Calculated properties

crystal & space group & functional & result \\
\hline
Cs$_{4}$PbO$_{4}$ & P2$_{1}$/c & r2SCAN+rVV10 & average partial charge on cesium by Bader partitioning 0.81 e; average partial charge on lead by Bader partitioning 1.77 e; average partial charge on oxygen by Bader partitioning -1.26 e \\
La$_{4}$SI$_{5}$ & C2/m & r2SCAN+rVV10 & ε$_{1}$ at 633 nm 0.04; absorptive part ε$_{2}$ of the complex permittivity for 633 nm light 4.7 \\
Cs$_{2}$KCu$_{2}$Cl$_{6}$ & C2/m & DFT-r2SCAN & mean-field critical temperature 43 K; Weiss temperature θ$_{W}$ 43 K; bandwidth of spin-wave excitations 87 meV \\
Mn$_{3}$B$_{2}$ & P4/mbm & DFT-r2SCAN & computed VBM–CBM gap 0.00 eV \\